{"formula": "bare (0001) face of ruthenium", "case": "reaction MoO2Cl2 → MoOCl2* + O* at a full inhibitor layer of bis(dimethylamino)dimethylsilane (bound by SiMe2(NMe2)2 → SiC6H17N2* + ½ H2; 1.9 per nm²), 1.57 nm² supercell", "xc": "optB88-vdW//r2SCAN+rVV10", "remark": "not checked against measurements; the inhibitors move aside, over an unknown barrier; the top may be a constrained point on the way into the layer", "transition-state energy relative to the separated reactants [eV]": -0.84, "E_TS(inhibited) − E_TS(uninhibited), each at its best site [eV]": 1.63}
{"formula": "H-terminated Si(100)-(2×1) (one H per dimer atom)", "case": "etch step (*Si)2(*SiH)Si(NH2) + H2O(g) → (*Si)2Si(NH2)(OH) + *SiH2 (H2O breaking the Si-Si dimer bond), 1.18 nm² surface cell", "xc": "HSE06-D3(BJ)//r2SCAN+rVV10 with a ωB97M-V cluster correction", "remark": "not checked against measurements", "pre-reaction adsorption energy (negative = favorable) [eV]": -0.30, "energy change on forming the product from the separated reactants [eV]": -1.12}
{"formula": "single gas-phase pair of neutral O and As atoms", "case": "state: lowest found, energy reference: free atoms", "xc": "scalar-relativistic ωB97M-V", "remark": "not checked against measurements", "interaction energy ΔE_int at 1 Å [eV]": 33.37, "interaction energy ΔE_int at 1.1 Å [eV]": 15.78, "interaction energy ΔE_int at 1.2 Å [eV]": 5.569, "interaction energy ΔE_int at 1.3 Å [eV]": -0.138, "interaction energy ΔE_int at 1.4 Å [eV]": -3.124}
{"formula": "gas-phase dissociative electron attachment e⁻ + Cu(NMe2) → Cu⁻ + NMe2", "xc": "ωB97M-V//ωB97X-D3(BJ)", "remark": "not checked against measurements", "0 K thermochemical threshold energy [eV]": 0.77}
{"formula": "single gas-phase pair of neutral C and Ir atoms", "case": "lowest electronic state identified", "xc": "scalar-relativistic r2SCAN", "HOMO level at 1.1 Å separation [eV]": -4.98, "HOMO level at 1.2 Å separation [eV]": -5.27, "HOMO level at 1.3 Å separation [eV]": -5.54, "HOMO level at 1.4 Å separation [eV]": -5.58}
{"formula": "M-phase (P21/c) Hf0.5Zr0.5O2 (-111) film with 6 layers of metal ions and vacuum on both sides", "case": "Hf and Zr in alternate planes, bare, doped with 2 Y for Hf and 1 O vacancy per 44 Å² cell, dopants in the outermost cation layer", "xc": "one-shot HSE06 on r2SCAN+rVV10 orbitals and geometries", "remark": "not checked against measurements; the k-mesh can miss a band edge", "dopant-side surface ionization potential [eV]": 6.46, "energy from the valence band maximum to the vacuum level at the far face [eV]": 7.59, "electron affinity χ on the dopant side [eV]": 1.45, "depth of the conduction band minimum below the vacuum level of the far face [eV]": 2.57, "calculated E_g (counting any surface states) [eV]": 5.0}
{"formula": "elementary step CH3C(CH)NH* + * → CH3C(CH)N* + H* on CoSi2(111) with Si termination", "xc": "rev-vdW-DF2", "remark": "this method missed its lab check", "E_TS − E_IS, with the adsorbed reactant as initial state [eV]": 1.17}
{"formula": "gaseous Mo(tBu)F5", "case": "name: (tert-butyl)pentafluoromolybdenum", "xc": "ωB97M-V//ωB97X-D3(BJ)", "cation ΔE_relax (neutral geometry → loosely bound fragments) [eV]": -3.02, "energy change of the anion on relaxation from the neutral geometry [eV]": -0.49}